Computed values

CsHgScF6 in P312, on the lattice of CsHgGaF6; SCAN0; computed band gap 6.53 eV
TaNbAsO₇F in Amm2, No. 38, on the lattice of TaNbSbO7F; rMS-RPBEl; computed band gap 0.00 eV